Relaxed structures from a DFT study of the reaction Ni(tmeda)Cl2* → Ni(CH3N(CH3)CH2CHN(CH3)CH3)Cl2* + H* on Al/Ni-terminated NiAl(110) precovered with 11.0 H per nm²

They can include metastable forms and reference structures, such as a clean host or a free molecule. Learned potentials proposed many of the starting structures, and made any amorphous part.

A slab (Al56H18Ni56), relaxed in rev-vdW-DF2 with the first 56 atoms held:
130
Lattice="14.112 0 0 -4.704 11.6418 0 0 0 25" pbc="T T F"
Ni 0 0 6
Ni 7.056 0 6
Al 4.704 0.832 6
Al 11.76 0.832 6
Ni 2.352 1.663 6
Ni 9.408 1.663 6
Al 0 2.495 6
Al 7.056 2.495 6
Ni 4.704 3.326 6
Ni 11.76 3.326 6
Al 2.352 4.158 6
Al 9.408 4.158 6
Ni 0 4.989 6
Ni 7.056 4.989 6
Al -2.352 5.821 6
Al 4.704 5.821 6
Ni 2.352 6.652 6
Ni 9.408 6.652 6
Al 0 7.484 6
Al 7.056 7.484 6
Ni -2.352 8.316 6
Ni 4.704 8.316 6
Al 2.352 9.147 6
Al 9.408 9.147 6
Ni 0 9.979 6
Ni 7.056 9.979 6
Al -2.352 10.81 6
Al 4.704 10.81 6
Ni 3.528 0 8.037
Ni 10.584 0 8.037
Al 1.176 0.832 8.037
Al 8.232 0.832 8.037
Ni 5.88 1.663 8.037
Ni 12.936 1.663 8.037
Al 3.528 2.495 8.037
Al 10.584 2.495 8.037
Ni 1.176 3.326 8.037
Ni 8.232 3.326 8.037
Al -1.176 4.158 8.037
Al 5.88 4.158 8.037
Ni 3.528 4.989 8.037
Ni 10.584 4.989 8.037
Al 1.176 5.821 8.037
Al 8.232 5.821 8.037
Ni -1.176 6.652 8.037
Ni 5.88 6.652 8.037
Al 3.528 7.484 8.037
Al 10.584 7.484 8.037
Ni 1.176 8.316 8.037
Ni 8.232 8.316 8.037
Al -1.176 9.147 8.037
Al 5.88 9.147 8.037
Ni -3.528 9.979 8.037
Ni 3.528 9.979 8.037
Al 1.176 10.81 8.037
Al 8.232 10.81 8.037
Ni 9.431 1.725 10.049
Al 0.006 2.483 10.039
Al 7.077 2.494 10.027
Al 2.362 4.14 10.043
Al 2.352 9.137 10.043
Al 9.421 9.15 10.02
Al -2.352 10.793 10.031
Al 4.718 0.808 10.111
Al 11.74 0.809 10.077
Ni 2.357 1.657 10.094
Ni 4.719 3.273 10.124
Ni 11.78 3.288 10.081
Al 9.431 4.216 10.069
Ni -0.006 4.974 10.121
Ni 7.053 4.992 10.109
Al 4.691 5.794 10.055
Al 11.742 5.793 10.082
Ni 2.342 6.634 10.079
Ni 9.383 6.698 10.076
Al 0.014 7.474 10.055
Al 7.044 7.48 10.109
Ni -2.331 8.282 10.084
Ni 4.711 8.311 10.11
Ni 0.013 9.986 10.143
Ni 7.051 9.963 10.082
Al 4.74 10.818 10.073
Ni 2.384 11.617 10.107
Ni 9.384 11.632 10.072
Ni 8.256 3.384 12.019
Ni 3.545 9.934 12.025
Al 1.127 0.813 12.064
Al 8.323 0.838 12.052
Ni 6.107 1.69 12.146
Ni 12.938 1.67 12.113
Al 10.605 2.502 12.099
Ni 1.198 3.323 12.066
Al -1.168 4.132 12.117
Al 5.907 4.118 12.109
Ni 3.502 4.878 12.121
Al 1.195 5.81 12.127
Al 8.179 5.908 12.137
Ni -1.146 6.639 12.113
Al 3.48 7.431 12.103
Al 10.601 7.449 12.085
Ni 1.198 8.343 12.13
Ni 8.326 8.459 12.099
Al -1.166 9.109 12.105
Ni -3.522 9.957 12.089
Al 8.242 10.826 12.075
Al 3.587 2.369 12.151
Ni 5.716 6.546 12.189
Al 5.927 9.014 12.168
Al 1.165 10.878 12.165
Ni -1.373 11.553 12.154
Ni 10.571 0.033 12.346
Ni 10.521 5.032 12.363
H 0.183 2.281 13.002
H 6.985 2.814 13.046
H 2.546 3.792 13.028
H -0.151 7.692 13.037
H 9.726 8.823 13.023
H 2.206 9.455 13.009
H 4.959 10.317 13.024
H 12.066 0.45 13.092
H 9.593 3.737 13.056
H 4.874 5.353 13.072
H -2.043 5.472 13.064
H -2.197 10.405 13.079
H 7.48 9.155 13.24
H 6.065 0.596 13.332
H 3.35 1.022 13.323
H 9.777 1.044 13.292
H 9.772 6.093 13.292
H 5.393 7.605 13.319
